Q: What does GGA-PBEsol give for hexagonal C2 Si1 Ti1 [P6<sub>3</sub>mc, No. 186]?
A: The C<sub>13</sub> is 129.9 GPa, the C<sub>33</sub> is 243.5 GPa, the C<sub>44</sub> is 54.54 GPa, the Voigt-Reuss-Hill Poisson ratio ν<sub>VRH</sub> is 0.320, the polycrystalline longitudinal elastic wave velocity v<sub>l</sub> is 8.959 km s⁻¹ and the speed of sound (shear waves, polycrystal) is 4.609 km s⁻¹.

Q: What does HSEsol give for Cu2AlBSe4 [I-4]?
A: The C<sub>13</sub> is 70.31 GPa, the C<sub>33</sub> is 124.6 GPa, the C<sub>44</sub> is 53.20 GPa, the Voigt-Reuss-Hill Poisson ratio ν<sub>VRH</sub> is 0.298, the polycrystalline longitudinal elastic wave velocity v<sub>l</sub> is 5.135 km s⁻¹ and the speed of sound (shear waves, polycrystal) is 2.756 km s⁻¹.

Q: What does GGA-PBEsol give for KIrSe2 [R-3m]?
A: The C<sub>13</sub> is 36.81 GPa, the C<sub>33</sub> is 65.56 GPa, the C<sub>44</sub> is 29.64 GPa, the Voigt-Reuss-Hill Poisson ratio ν<sub>VRH</sub> is 0.266, the polycrystalline longitudinal elastic wave velocity v<sub>l</sub> is 3.854 km s⁻¹ and the speed of sound (shear waves, polycrystal) is 2.177 km s⁻¹.

Q: What does GGA-PBEsol give for rhombohedral Cu1 Ir1 Sr1 Zn1 [R3m, No. 160]?
A: The C<sub>13</sub> is 19.30 GPa, the C<sub>33</sub> is 104.2 GPa, the C<sub>44</sub> is 13.23 GPa, the Drude ħω_p (rms average over x, y and z) is 3.777 eV, the unscreened plasma energy in the basal plane is 4.228 eV and the ρ<sub>0λ</sub> averaged over transport directions is 19.55 10⁻¹⁶ Ω m².

Task: estimate the HSE result for tetragonal Ba4 Bi1 O1 Sb1 [I4mm, No. 107].
Answer: C<sub>13</sub> 18.09 GPa, C<sub>33</sub> 52.54 GPa, C<sub>44</sub> 17.55 GPa, Voigt-Reuss-Hill Poisson ratio ν<sub>VRH</sub> 0.245, polycrystalline longitudinal elastic wave velocity v<sub>l</sub> 3.220 km s⁻¹ and speed of sound (shear waves, polycrystal) 1.872 km s⁻¹

Task: estimate the GGA-PBEsol result for rhombohedral F6 Pb1 Pt1 [R-3, No. 148].
Answer: C<sub>13</sub> 11.50 GPa, C<sub>33</sub> 33.10 GPa, C<sub>44</sub> 19.76 GPa, polycrystalline longitudinal elastic wave velocity v<sub>l</sub> 1.902 km s⁻¹, speed of sound (shear waves, polycrystal) 1.176 km s⁻¹ and Debye temperature from elastic constants 152.2 K

Q: What does GGA-PBEsol give for tetragonal Al1 Ru1 W1 [I4mm, No. 107]?
A: The C<sub>13</sub> is 197.2 GPa, the C<sub>33</sub> is 305.6 GPa, the C<sub>44</sub> is 169.4 GPa, the Drude ħω_p (rms average over x, y and z) is 4.701 eV, the unscreened plasma energy in the basal plane is 4.603 eV and the c-axis unscreened plasma energy is 4.890 eV.

Q: What does GGA-PBEsol give for hexagonal C1 N4 Ti2 V3 [P-6m2, No. 187]?
A: The C<sub>13</sub> is 113.3 GPa, the C<sub>33</sub> is 837.9 GPa, the C<sub>44</sub> is 105.3 GPa, the largest on-site spin moment is 0.247 μ_B, the Voigt-Reuss-Hill Poisson ratio ν<sub>VRH</sub> is 0.272 and the polycrystalline longitudinal elastic wave velocity v<sub>l</sub> is 9.466 km s⁻¹.

Task: estimate the AM05 result for rhombohedral Ba1 Pd2 Sn1 [R-3m, No. 166].
Answer: C<sub>13</sub> 25.22 GPa, C<sub>33</sub> 78.31 GPa, C<sub>44</sub> 14.00 GPa, Voigt-Reuss-Hill Poisson ratio ν<sub>VRH</sub> 0.316, polycrystalline longitudinal elastic wave velocity v<sub>l</sub> 3.454 km s⁻¹ and speed of sound (shear waves, polycrystal) 1.792 km s⁻¹

Task: estimate the GGA-PBEsol result for trigonal Br1 I2 Rb3 [P-3m1, No. 164].
Answer: C<sub>13</sub> 9.80 GPa, C<sub>33</sub> 16.17 GPa, C<sub>44</sub> 9.71 GPa, Voigt-Reuss-Hill Poisson ratio ν<sub>VRH</sub> 0.291, polycrystalline longitudinal elastic wave velocity v<sub>l</sub> 2.341 km s⁻¹ and speed of sound (shear waves, polycrystal) 1.271 km s⁻¹

Q: What does GGA-PBEsol give for La2AsTe [R-3m]?
A: The C<sub>13</sub> is 52.48 GPa, the C<sub>33</sub> is 94.18 GPa, the C<sub>44</sub> is 55.44 GPa, the Voigt-Reuss-Hill Poisson ratio ν<sub>VRH</sub> is 0.272, the polycrystalline longitudinal elastic wave velocity v<sub>l</sub> is 4.170 km s⁻¹ and the speed of sound (shear waves, polycrystal) is 2.333 km s⁻¹.

Q: What does GGA-PBEsol give for Ba2CaSe3 [P-3m1]?
A: The C<sub>13</sub> is 31.91 GPa, the C<sub>33</sub> is 69.67 GPa, the C<sub>44</sub> is 33.97 GPa, the Voigt-Reuss-Hill Poisson ratio ν<sub>VRH</sub> is 0.261, the polycrystalline longitudinal elastic wave velocity v<sub>l</sub> is 3.985 km s⁻¹ and the speed of sound (shear waves, polycrystal) is 2.267 km s⁻¹.

Task: estimate the GAM result for trigonal Ir1 Li1 S2 [P-3m1, No. 164].
Answer: C<sub>13</sub> 30.69 GPa, C<sub>33</sub> 85.71 GPa, C<sub>44</sub> 20.58 GPa, Voigt-Reuss-Hill Poisson ratio ν<sub>VRH</sub> 0.271, polycrystalline longitudinal elastic wave velocity v<sub>l</sub> 4.262 km s⁻¹ and speed of sound (shear waves, polycrystal) 2.389 km s⁻¹

Q: What does GGA-PBEsol give for rhombohedral Al3 Ga5 P8 [R3m, No. 160]?
A: The C<sub>13</sub> is 42.85 GPa, the C<sub>33</sub> is 171.5 GPa, the C<sub>44</sub> is 44.21 GPa, the Voigt-Reuss-Hill Poisson ratio ν<sub>VRH</sub> is 0.255, the Vickers hardness H<sub>V</sub> from an empirical formula is 7.562 GPa and the polycrystalline longitudinal elastic wave velocity v<sub>l</sub> is 6.626 km s⁻¹.

Task: estimate the HISS result for tetragonal Ba1 S1 Se2 [P-42<sub>1</sub>m, No. 113].
Answer: C<sub>13</sub> 19.17 GPa, C<sub>33</sub> 55.93 GPa, C<sub>44</sub> 20.10 GPa, Voigt-Reuss-Hill Poisson ratio ν<sub>VRH</sub> 0.259, polycrystalline longitudinal elastic wave velocity v<sub>l</sub> 3.498 km s⁻¹ and speed of sound (shear waves, polycrystal) 1.995 km s⁻¹

Task: estimate the GGA-PBEsol result for hexagonal Al1 Au1 V1 [P6<sub>3</sub>/mmc, No. 194] (remark: not the ground state).
Answer: C<sub>13</sub> 81.80 GPa, C<sub>33</sub> 241.3 GPa, C<sub>44</sub> 49.52 GPa, largest on-site spin moment 1.207 μ_B, Voigt-Reuss-Hill Poisson ratio ν<sub>VRH</sub> 0.307 and polycrystalline longitudinal elastic wave velocity v<sub>l</sub> 4.783 km s⁻¹

Q: What does DFT-LDA give for tetragonal Cu1 Ga3 P2 Se2 [P-4m2, No. 115]?
A: The C<sub>13</sub> is 67.35 GPa, the C<sub>33</sub> is 121.7 GPa, the C<sub>44</sub> is 52.73 GPa, the Voigt-Reuss-Hill Poisson ratio ν<sub>VRH</sub> is 0.294, the polycrystalline longitudinal elastic wave velocity v<sub>l</sub> is 5.299 km s⁻¹ and the speed of sound (shear waves, polycrystal) is 2.863 km s⁻¹.

Task: estimate the GGA-PBEsol result for SmLa2O4Br [P4/mmm].
Answer: C<sub>13</sub> 23.35 GPa, C<sub>33</sub> 70.96 GPa, C<sub>44</sub> 6.34 GPa, largest on-site spin moment 4.983 μ_B and Voigt-Reuss-Hill Poisson ratio ν<sub>VRH</sub> 0.325

Q: What does GGA-PBEsol give for InPO4 [I41/amd]?
A: The C<sub>13</sub> is 126.6 GPa, the C<sub>33</sub> is 396.7 GPa, the C<sub>44</sub> is 69.69 GPa, the Voigt-Reuss-Hill Poisson ratio ν<sub>VRH</sub> is 0.318, the polycrystalline longitudinal elastic wave velocity v<sub>l</sub> is 6.667 km s⁻¹ and the speed of sound (shear waves, polycrystal) is 3.441 km s⁻¹.

Q: What does GGA-PBEsol give for trigonal Ca1 In1 P1 [P3m1, No. 156]?
A: The C<sub>13</sub> is 26.81 GPa, the C<sub>33</sub> is 62.46 GPa, the C<sub>44</sub> is 27.17 GPa, the Voigt-Reuss-Hill Poisson ratio ν<sub>VRH</sub> is 0.245, the polycrystalline longitudinal elastic wave velocity v<sub>l</sub> is 4.484 km s⁻¹ and the speed of sound (shear waves, polycrystal) is 2.605 km s⁻¹.

Q: What does GGA-PBEsol give for trigonal Cd3 Se3 Te1 Zn1 [P3m1, No. 156]?
A: The C<sub>13</sub> is 35.11 GPa, the C<sub>33</sub> is 87.98 GPa, the C<sub>44</sub> is 13.92 GPa, the Voigt-Reuss-Hill Poisson ratio ν<sub>VRH</sub> is 0.352, the polycrystalline longitudinal elastic wave velocity v<sub>l</sub> is 3.606 km s⁻¹ and the speed of sound (shear waves, polycrystal) is 1.721 km s⁻¹.

Q: What does GGA-PBEsol give for hexagonal O4 Sn3 Sr1 [P-62c, No. 190]?
A: The C<sub>13</sub> is 22.60 GPa, the C<sub>33</sub> is 130.5 GPa, the C<sub>44</sub> is 33.27 GPa, the Voigt-Reuss-Hill Poisson ratio ν<sub>VRH</sub> is 0.290, the polycrystalline longitudinal elastic wave velocity v<sub>l</sub> is 3.531 km s⁻¹ and the speed of sound (shear waves, polycrystal) is 1.919 km s⁻¹.

Task: estimate the GGA-PBEsol result for AgZrZn2 [P4/mmm].
Answer: C<sub>13</sub> 105.7 GPa, C<sub>33</sub> 129.3 GPa, C<sub>44</sub> 75.80 GPa, Drude ħω_p (rms average over x, y and z) 5.977 eV, unscreened plasma energy in the basal plane 6.044 eV and c-axis unscreened plasma energy 5.840 eV

Task: estimate the GGA-PBEsol result for tetragonal Al2 S1 Si1 [I-42d, No. 122].
Answer: C<sub>13</sub> 52.48 GPa, C<sub>33</sub> 103.1 GPa, C<sub>44</sub> 42.68 GPa, Voigt-Reuss-Hill Poisson ratio ν<sub>VRH</sub> 0.293, polycrystalline longitudinal elastic wave velocity v<sub>l</sub> 7.168 km s⁻¹ and speed of sound (shear waves, polycrystal) 3.879 km s⁻¹

Q: What does GGA-PBEsol give for rhombohedral Au1 Cd1 Ni1 Sr1 [R3m, No. 160]?
A: The C<sub>13</sub> is 26.72 GPa, the C<sub>33</sub> is 68.68 GPa, the C<sub>44</sub> is 17.27 GPa, the Voigt-Reuss-Hill Poisson ratio ν<sub>VRH</sub> is 0.315, the polycrystalline longitudinal elastic wave velocity v<sub>l</sub> is 3.171 km s⁻¹ and the speed of sound (shear waves, polycrystal) is 1.649 km s⁻¹.

Q: What does PBEsol+D3(BJ) give for tetragonal Bi3 Cs1 Mg4 [P4/mmm, No. 123]?
A: The C<sub>13</sub> is 16.24 GPa, the C<sub>33</sub> is 38.26 GPa, the C<sub>44</sub> is 16.52 GPa, the Voigt-Reuss-Hill Poisson ratio ν<sub>VRH</sub> is 0.235, the polycrystalline longitudinal elastic wave velocity v<sub>l</sub> is 2.970 km s⁻¹ and the speed of sound (shear waves, polycrystal) is 1.749 km s⁻¹.

Q: What does GGA-PBEsol give for tetragonal Cu1 Ni2 Sn1 [I-4m2, No. 119]?
A: The C<sub>13</sub> is 151.9 GPa, the C<sub>33</sub> is 205.3 GPa, the C<sub>44</sub> is 66.94 GPa, the Drude ħω_p (rms average over x, y and z) is 6.131 eV, the unscreened plasma energy in the basal plane is 6.043 eV and the c-axis unscreened plasma energy is 6.302 eV.

Task: estimate the GGA-PBEsol result for LaCu2Ga [R-3m].
Answer: C<sub>13</sub> 56.10 GPa, C<sub>33</sub> 102.6 GPa, C<sub>44</sub> 19.87 GPa, Voigt-Reuss-Hill Poisson ratio ν<sub>VRH</sub> 0.334, polycrystalline longitudinal elastic wave velocity v<sub>l</sub> 4.088 km s⁻¹ and speed of sound (shear waves, polycrystal) 2.039 km s⁻¹

Task: estimate the GGA-PBEsol result for tetragonal Be1 Sb4 Si2 Zn1 [I-4, No. 82].
Answer: C<sub>13</sub> 42.01 GPa, C<sub>33</sub> 94.59 GPa, C<sub>44</sub> 45.67 GPa, Voigt-Reuss-Hill Poisson ratio ν<sub>VRH</sub> 0.246, polycrystalline longitudinal elastic wave velocity v<sub>l</sub> 4.641 km s⁻¹ and speed of sound (shear waves, polycrystal) 2.695 km s⁻¹

Task: estimate the GGA-PBEsol result for tetragonal K5 Li1 O2 Po1 [P4/mmm, No. 123].
Answer: C<sub>13</sub> 15.23 GPa, C<sub>33</sub> 31.27 GPa, C<sub>44</sub> 4.52 GPa, Voigt-Reuss-Hill Poisson ratio ν<sub>VRH</sub> 0.332, polycrystalline longitudinal elastic wave velocity v<sub>l</sub> 3.366 km s⁻¹ and speed of sound (shear waves, polycrystal) 1.688 km s⁻¹

Q: What does HSE give for rhombohedral Ca1 F2 Sr1 [R-3m, No. 166]?
A: The C<sub>13</sub> is 26.19 GPa, the C<sub>33</sub> is 68.10 GPa, the C<sub>44</sub> is 21.10 GPa, the Voigt-Reuss-Hill Poisson ratio ν<sub>VRH</sub> is 0.335, the polycrystalline longitudinal elastic wave velocity v<sub>l</sub> is 4.473 km s⁻¹ and the speed of sound (shear waves, polycrystal) is 2.227 km s⁻¹.

Task: estimate the GGA-PBEsol result for tetragonal Al1 Zn2 Zr1 [P4/mmm, No. 123].
Answer: C<sub>13</sub> 87.61 GPa, C<sub>33</sub> 134.0 GPa, C<sub>44</sub> 89.24 GPa, Drude ħω_p (rms average over x, y and z) 5.986 eV, unscreened plasma energy in the basal plane 6.872 eV and c-axis unscreened plasma energy 3.613 eV